{"formula": "freestanding (210) film of orthorhombic TiO2 (brookite, space group Pbca) with a thickness of 4 cation layers", "case": "Miller indices referred to a 9.2 × 5.4 × 5.1 Å cell, 4 HF adsorbed per 73 Å² surface cell on each side", "xc": "one-shot HSE06 on r²SCAN+rVV10 orbitals and geometries", "remark": "not checked against measurements; sensitive to the arrangement of H; one-shot gaps come out too wide in this compound; the k-mesh can miss a band edge", "electron affinity (EA) based on the bulk conduction band edge, averaged over the top and bottom surfaces [eV]": 4.21}
{"formula": "zinc-blende gallium antimonide", "case": "iodine on the antimony site", "xc": "G0W0 from r²SCAN + r²SCAN+rVV10 relaxation energies", "remark": "an unsure finite-size correction; not converged with the cell's size; spin-orbit coupling matters here, and is left out; a charge may not be stable; not checked against measurements", "(+/2+) defect level above the top of the valence band [eV]": 0.85}
{"formula": "clean (001) face of TiSi2 in the C54 structure", "case": "surface Ti atom (bonded to H and 8 Si, and to C of the adsorbate; level with the adsorbate-free surface's top heavy atom) beside intact adsorbed dicobalt hexacarbonyl tert-butylacetylene, at a coverage of 0.64/nm²", "xc": "PBEsol ΔSCF on r²SCAN+rVV10 geometries", "remark": "its lab check passed, but had no case like this; the thin slab distorts; the surface is metastable, as it has a lower form; partly dissociated, with a bond stretched by over 18%; its calibration, in a metal, may not carry over", "Ti 2p3/2 core-level binding energy relative to EF (calibrated against one experimental peak) [eV]": 453.75}
{"formula": "boron substituted on a Si site at the CSL interface between C54-type TiSi2(001) and N-terminated TiN(111)", "case": "Si-site substitution at 2.1 Å from the interface plane, 1.38 nm² of interface per solute atom, supercell of 7:19 surface unit cells, rotated 4.2°, strain on TiN -3.1% and -3.6%, cell setting with a shortest and c longest", "xc": "r2SCAN", "remark": "not checked against measurements; an idealized interface, with no sites tried inside the TiN", "bulk-to-segregation-site energy difference for the solute, substitutional in bulk TiSi2 as reference (negative = exothermic segregation) [eV]": -1.80}
{"formula": "β-Si3N4(0001) with 6.0 NH2 and 6.0 NH per nm²", "case": "reaction N-GaEt2* + N2H4 → N-GaEt(NHNH2)* + C2H6 (co-reactant's ligand exchange; following N-H* + GaEt3 → N-GaEt2* + C2H6; the grafted Ga is bonded to one N and one NH2 of the surface), 1.50 nm² cell", "xc": "HSE06-D3(BJ)//r²SCAN+rVV10 with a ωB97M-V cluster correction", "remark": "not checked against measurements", "pre-reaction adsorption energy (negative = energetically favorable) [eV]": -0.54, "energy of the separated products relative to the separated reactants [eV]": -0.56, "reaction energy ΔEr before product desorption, referenced to the separated reactants [eV]": -0.84, "desorption energy of the gaseous byproduct [eV]": 0.28}
{"formula": "monoclinic hafnia", "sg": "P21/c", "case": "complex formed by zirconium on the hafnium site and indium on the hafnium site, charge +1, spin 1, about C1 symmetry, nucleus: Zr with 7 O at 2.04 to 2.22 Å, part of the defect, 2.15 Å from the atom with the most spin", "xc": "HSE06", "remark": "the isotropic part lacks core polarization", "⁹¹Zr dipolar hyperfine term T (A∥ = a_iso + 2T) [MHz]": -0.29}
{"formula": "low quartz (silicon dioxide)", "case": "complex formed by hafnium on the silicon site and arsenic on the silicon site, charge 0, spin 1/2, about C1 symmetry, nucleus: O with 1 Si at 1.63 Å and 1 As at 1.75 Å, 1.75 Å from the atom with the most spin", "xc": "DD-PBE0 on HSE06 geometries", "remark": "this charge is never the stable one", "isotropic ¹⁷O HFCC [MHz]": -38.3, "¹⁷O anisotropic HFCC A_aniso (A∥ = A_iso + 2A_aniso) [MHz]": -9.55, "nuclear quadrupole coupling constant of ¹⁷O [MHz]": -7.60, "net spin within the atom's Voronoi cell [electrons]": 0.051}
{"formula": "step in which adsorbed CH2C(O)CHCO and adsorbed O react to give adsorbed CHC(O)CHCO and adsorbed OH on Rh(100)", "xc": "harmonic transition-state theory on r²SCAN+rVV10//rev-vdW-DF2", "remark": "the same calculation in rev-vdW-DF2 missed its lab check on barriers", "log10 of the forward rate constant in s⁻¹ at 200 °C, per site at unit coverages": -1.0, "log10 of the forward rate constant in s⁻¹ at 300 °C, per site at unit coverages": 1.3, "log10 of the forward rate constant in s⁻¹ at 400 °C, per site at unit coverages": 3.0, "log10 of the reverse rate constant in s⁻¹ at 300 °C, per site at unit coverages": 4.7}
{"formula": "intragranular diffusion of O in bulk W", "xc": "RPBE", "remark": "the same calculation in r2SCAN missed its lab check", "diffusion activation energy Q, including any defect formation [eV]": 0.21}
{"formula": "W(NtBu)2(NMe2)2 adsorbed on bare AlN(10-10)", "case": "coverage 0.59 per nm², intact", "xc": "rev-vdW-DF2//r²SCAN+rVV10", "remark": "not checked against measurements; at best metastable, as a reacted form is lower in r2SCAN+rVV10", "Ead (negative values indicate attraction to the surface) [eV]": -4.31}
{"formula": "3C-silicon carbide", "sg": "F-43m", "case": "tungsten on the silicon site, 3C polytype, charge 0, spin 1, about Td symmetry, nucleus: Si with 4 C at 1.87 to 1.89 Å, 3.12 Å from the atom with the most spin, mean of 12 alike", "xc": "HSE06", "remark": "the isotropic part lacks core polarization", "smallest-magnitude principal value of the ²⁹Si hyperfine tensor [MHz]": -27.8, "²⁹Si principal hyperfine coupling constant (intermediate in magnitude) [MHz]": -27.9, "largest-magnitude principal value of the ²⁹Si hyperfine tensor [MHz]": -32.5}
{"formula": "attack of aqueous F⁻, accompanied by NH4⁺, that breaks the Si–Si bond of the Si cluster model Si(SiH3)2F-SiH3", "case": "reactants plus 3 explicit H2O, preformed etchant complex conc. 1 M, associative mechanism", "xc": "PBE0-D3(BJ)/SMD//B3LYP-D4", "remark": "this method missed its lab check; the change with temperature is unreliable; B3LYP-D4 and ωB97M-V disagree, so the saddle may be misplaced", "decadic logarithm of the Eyring–Polanyi rate per bond in s⁻¹ at 80 °C with the pre-formed etchant complex at 1 mol dm⁻³": -1.6}
{"formula": "OSG (SiCOH) with one methyl group per three Si atoms (modeled as Si30C10O55H30)", "case": "reaction Si-O + H2S → Si-SH + H-O of one molecule with one Si-O bond, reactant state with the molecule at the site, one scissile bond of 1.63 Å picked for a low-energy TS, attacked Si centre bearing 4 O, departing O bearing 2 Si at 126° to the scissile bond", "xc": "r²SCAN+rVV10", "remark": "the glass is a bond-switching model", "d(Si–O) between the attacked and leaving atoms [angstrom]": 1.63, "separation between the Si under attack and the incoming molecule's S [angstrom]": 4.53, "S(molecule)–H(transferred) distance [angstrom]": 1.34, "internuclear distance r from the migrating H to the leaving-group O [angstrom]": 3.65}
{"formula": "AlH(CH3)2 adsorbed on Al/Ni-terminated NiAl(110) precovered with 3.0 (EtCp) per nm²", "case": "1.64 nm² cell", "xc": "RPBE//rev-vdW-DF2", "remark": "the same calculation in rev-vdW-DF2 missed its lab check on clean surfaces", "adsorption energy, with more negative values meaning stronger binding [eV]": -0.43}
{"formula": "amorphous InGaZnO4 of low density (4.75 g/cm³)", "case": "O atom (neighbours Zn at 2.01 Å (which has 4 O), In at 2.07 Å (6 O), In at 2.16 Å (4 O); 3.63 Å from the defect) at an O vacancy holding one H (charge 0; as H on metal; the missing O was bonded to 3 In; nearest metals In at 2.3 Å, In at 2.3 Å, In at 3.0 Å, Zn at 3.2 Å and Ga at 3.2 Å)", "xc": "HSE06 on r²SCAN geometries", "remark": "a learned potential made the glass; this form is never the stable one in HSE06", "s-like net spin within the atom's PAW radius [electrons]": 0.009, "on-site p spin magnetisation within the PAW radius [electrons]": 0.086}
{"formula": "bixbyite indium(III) oxide", "case": "complex formed by interstitial oxygen and interstitial hydrogen, overall spin moment 1 μB when the defect charge is 0, 0 μB when it is -1", "xc": "HISS + one-dimensional multiphonon theory with HSE06 coupling", "remark": "one charge is never the lowest (negative U); the host also self-traps holes; from an extrapolated curve; near or past the s-wave limit, so it only shows fast capture; such values missed their lab check badly, and real capture can be far faster", "hole capture cross section by direct multiphonon emission at 300 K for the defect in charge state -1 [cm²]": 2.1e-14}
{"formula": "supported Cu_6 cluster on bare m-WO3(001)", "case": "lowest-energy structure found, unreacted with the surface", "xc": "r²SCAN+rVV10", "remark": "this method missed its lab check", "energy released per atom when isolated adatoms aggregate into the cluster (positive if exothermic) [eV]": -0.30, "energy to remove one atom from the cluster as an isolated adatom [eV]": 0.19, "E/atom above the bulk metal [eV]": 0.94, "binding energy per atom relative to free atoms (positive = bound) [eV]": 3.20, "E_frag (4 + 2 atoms, fragments adsorbed) [eV]": 0.33, "E_frag (3 + 3 atoms, fragments adsorbed) [eV]": 0.35}
{"formula": "As2Se3", "sg": "C2/m", "case": "Nb on As's site, on the 4i site with 6 Se neighbours at a mean 2.68 Å", "xc": "HSE06", "remark": "a charge may not be stable; this method missed its lab check on levels", "zero-phonon transition energy for hole capture by the q = +1 defect [eV]": 0.61, "dFC (hole capture, initial charge state +1) [eV]": 0.28, "average phonon energy for hole capture in charge state +1 [meV]": 17, "lower limit of the Huang-Rhys parameter for hole capture at q = +1": 16.9, "classical barrier ΔEb for non-radiative hole capture in the +1 charge state [eV]": 0.10, "photoluminescence peak energy for radiative recombination of a valence-band hole with the defect in charge state +1 [eV]": 0.33}
{"formula": "gaseous MoO2Cl2", "case": "name: dichlorodioxomolybdenum", "xc": "binary-encounter-Bethe (BEB) theory on G0W0 levels//ωB97X-D3(BJ)", "remark": "not checked against measurements", "total cross section for ionization by electron impact at 15 eV [Å²]": 1.03, "total cross section for ionization by electron impact at 20 eV [Å²]": 4.07, "total cross section for ionization by electron impact at 30 eV [Å²]": 8.30, "total cross section for ionization by electron impact at 50 eV [Å²]": 12.1, "total cross section for ionization by electron impact at 70 eV [Å²]": 13.1, "total cross section for ionization by electron impact at 100 eV [Å²]": 13.1}
{"formula": "parallel bilayer of CdI2-type ZnCl2 on GaS in AbbA BcA stacking", "case": "stacking notation starts at the bottom, capitals mark anions, common in-plane lattice imposed on the layers", "xc": "HSE06-D3(BJ) on r²SCAN+rVV10 geometries", "remark": "not checked against measurements", "electrostatic potential step Δφ across the slab (vacuum above minus below) [mV]": 72.2}
{"formula": "a-GaZnO (Ga:Zn = 5:1)", "case": "O atom (bonded to 3 Ga; 2.87 Å from the defect) at an O vacancy holding one H (charge +1; as H on metal; the missing O was bonded to 3 Ga; nearest metals Ga at 1.6 Å, Ga at 2.0 Å, Ga at 3.0 Å, Ga at 3.1 Å and Zn at 3.3 Å)", "xc": "r2SCAN", "remark": "such values missed their lab check; a learned potential made the glass; includes a lasting rearrangement of the glass", "nuclear quadrupole coupling constant C_Q of ¹⁷O [MHz]": 5.93, "asymmetry parameter η of the electric field gradient tensor": 0.57}
{"formula": "Si-O bond breaking by F⁻(aq) in SiO2 modeled as a Si(OH)2F-OSiH3 cluster", "case": "associative pathway, 2 additional explicit waters, etchant concentration 1 mol/L", "xc": "DLPNO-CCSD(T)/CBS//B3LYP-D4 plus ωB97M-V/SMD solvation", "remark": "this method missed its lab check", "free energy of the pre-reaction complex with respect to the isolated reactants at 25 °C [kJ/mol]": -1.9, "ΔG‡(TS1) vs. separated reactants (Si–F formation, 25 °C) [kJ/mol]": 7.6, "ΔG(INT) vs. separated reactants (adduct, 25 °C) [kJ/mol]": -14.8, "free energy of the second transition state (Si–O bond breaking) relative to the isolated reactants at 25 °C [kJ/mol]": 39.7, "Gibbs free energy of the product complex relative to the separated reactants at 25 °C [kJ/mol]": -3.5}
{"formula": "splitting of Hf(HI)NI3* into HfNI3* + HI* on the mixed hafnium/nitrogen-terminated HfN(100) surface", "xc": "harmonic transition-state theory on rev-vdW-DF2", "remark": "this method missed its lab check on barriers; freeing the products takes more than this barrier; only an estimate, as no saddle converged; a reactant or product has no intact minimum", "lg(k_fwd/s⁻¹) at 200 °C": 9.7, "lg(k_fwd/s⁻¹) at 300 °C": 10.2, "lg(k_fwd/s⁻¹) at 400 °C": 10.5}
{"formula": "rupture of the Si–Ge linkage of Si(GeH3)(OH)2-GeH3 (a molecular model of SiGe) on attack by HF together with HCl in water", "case": "reactants plus 3 explicit H2O, preformed etchant complex conc. 1 M, associative mechanism", "xc": "ωB97M-V/SMD//B3LYP-D4", "remark": "this method missed its lab check", "electronic energy ΔE of transition state 1 (hydrogen transfer and Si–F bond formation) referenced to the free reactants [kJ/mol]": -10.5, "electronic energy change from the separated reactants to the first intermediate (adduct) [kJ/mol]": -58.6, "TS2 electronic energy (2 × H transfer, vs. free reactants) [kJ/mol]": -14.5, "Eel(INT2, adduct) − Eel(separated reactants) [kJ/mol]": -25.8, "relative electronic energy of TS3 (Si-Ge scission, separated reactants set to zero) [kJ/mol]": -9.2}
{"formula": "hydroxylated monoclinic ZrO2(-111), with 4.5 bridging OH per nm²", "case": "surface Zr atom (bonded to 6 O, and to O of the adsorbate; 1.3 Å below the adsorbate-free surface's top heavy atom) beside intact adsorbed H2O, coverage 0.75 per nm²", "xc": "r²SCAN ΔSCF on r²SCAN+rVV10 geometries", "remark": "its lab check passed, but had no case like this; a bond of the surface opens; less sure for a transition metal in a compound", "Zr 3d5/2 core-level shift with respect to the substrate line [eV]": 0.33, "initial-state term of ΔEB(Zr 3d5/2) relative to the substrate line [eV]": 0.21, "core-hole screening contribution to the Zr 3d5/2 BE shift relative to the substrate signal [eV]": 0.12}
{"formula": "WSi2 (tungsten disilicide)", "case": "crystal surface cut parallel to the (4 3 -1) plane, unreconstructed (110)-vicinal surface, C11b structure, PBEsol ground-state step termination at mid-range chemical potentials, 5-fold coordinated Si as least coordinated atom, stoichiometric", "xc": "LDA on rescaled PBEsol geometries", "remark": "not checked against measurements", "surface energy γ [J m⁻²]": 2.70}
{"formula": "orthorhombic IrSi (iridium monosilicide)", "sg": "Pnma", "case": "molybdenum on the iridium site", "xc": "optB86b-vdW on r²SCAN geometries", "remark": "not checked against measurements", "defect formation energy of dissolved Mo, chemical potentials fixed by bulk Mo and bulk Ir [eV]": 1.31}
{"formula": "hexagonal TaB2 (tantalum diboride)", "sg": "P6/mmm", "case": "interstitial carbon (C_i) diffusion", "xc": "PBEsol on rescaled r²SCAN geometries", "remark": "not checked against measurements; the real crystal is probably full of vacancies, unlike this ideal one", "classical energy barrier to three-dimensional migration (no ZPE) [eV]": 0.77, "migration energy Em for three-dimensional diffusion including r2SCAN ZPE [eV]": 0.72}
{"formula": "amorphous In-Ga oxide (In:Ga = 2:1)", "case": "O atom (of a hydroxyl; neighbours In at 2.12 Å (which has 6 O), Ga at 2.17 Å (6 O), In at 2.52 Å (4 O); H at 0.972 Å; 0.97 Å from the defect) at interstitial H (charge -1; as a hydroxyl; nearest metals In at 2.5 Å, Ga at 2.7 Å, In at 2.8 Å, In at 2.8 Å and Ga at 2.9 Å)", "xc": "HSE06 on r²SCAN geometries", "remark": "such values missed their lab check; a learned potential made the glass; it may ionize in a larger cell; metals trap two of the electrons, and in HSE06 such forms are almost never as stable as charge +1; includes a lasting rearrangement of the glass", "nuclear quadrupole coupling constant C_Q of ¹⁷O [MHz]": -6.31, "asymmetry parameter η of the electric field gradient tensor": 0.18}
{"formula": "the aqueous equilibrium [TiO(C2H5NO2)(H2O)4]²⁺ + C2H5NO2 ⇌ [TiO(C2H5NO2)2(H2O)3]²⁺ + H2O", "case": "ligand, in any protonation state: glycinate", "xc": "PBE0-D3(BJ)/SMD//B3LYP-D4 with 12 explicit outer waters", "remark": "not checked against measurements, and ωB97M-V/SMD's mean absolute error on binding constants is 2.5 log units", "log K at 25 °C": -0.1}
{"formula": "α-Al2O3(0001) slab with a fluorinated surface holding 15.3 F per nm²", "case": "ligand transfer F* + SiFCl3 → Cl* + SiF2Cl2, which hands Cl to a top Al atom (originally bonded to 3 O and 3 F), 1.37 nm² supercell", "xc": "r²SCAN+rVV10", "remark": "a surface atom is also pulled from its site; the product has a lower form", "difference in zero-point vibrational energy between the separated products and the separated reactants [eV]": 0.00}
{"formula": "SiH2Br2(ads) → SiH2Br(ads) + Br(ads) on HfSi(210) (Si termination, b < c < a setting)", "xc": "rev-vdW-DF2", "remark": "this method missed its lab check; it probably has a faster way to split", "reaction barrier measured from the adsorbed reactant [eV]": 0.25, "transition-state energy referenced to the vapour-phase reactant [eV]": -1.79}